Q: What does transition-state theory on rev-vdW-DF2//r²SCAN+rVV10 (no better than guessing on published processes) give for the initial uptake of bis(ethylbenzene)molybdenum after the inhibitor aniline (100 Pa; a full layer wherever it stays) on W(110) (bare) against a-Si$_{3}$N$_{4}$ terminated by NH$_{2}$ at 4.3 per nm² and NH at 4.3 per nm² (P$_{prec}$ = 10 Pa) (remark: this method missed its lab check on sticking probabilities; first steps on ideal surfaces, not a film's selectivity; one patch of a glass that a learned potential made; the slab has a lower form; this approach missed its lab check on selectivity; uptake on Si3N4 is rough; uptake on W(110) may be too high)?
A: The log10 uptake rate on W(110) minus log10 uptake rate on Si$_{3}$N$_{4}$ at 150 °C is 19.3, the log10 uptake rate on W(110) minus log10 uptake rate on Si$_{3}$N$_{4}$ at 250 °C is 16.9 and the log10 uptake rate on W(110) minus log10 uptake rate on Si$_{3}$N$_{4}$ at 350 °C is 15.1.